Computed values

We ran DFT (r2SCAN) on Al6N5P (Cm) (-3% biaxial strain in the (001) plane) and found that its m_e* is 0.29 m₀.